Q: What does LDA give for a neutral Se vacancy in ZrSnS3Se (space group P3m1) (24-atom cell) (remark: doubtful: the moment doesn't fit the electron count, so bands are partly filled on this k-mesh)?
A: The net spin magnetic moment per cell is 1.042 Bohr magnetons and the largest single-site spin moment (m_max) is 0.295 Bohr magnetons.

Q: What does PBE+D3(BJ) give for a neutral W vacancy in 2H-WSe2 (space group P63/mmc) (24-atom cell) (remark: doubtful: the moment doesn't fit the electron count, so bands are partly filled on this k-mesh)?
A: The net spin magnetic moment per cell is 0.750 Bohr magnetons and the largest single-site spin moment (m_max) is 0.105 Bohr magnetons.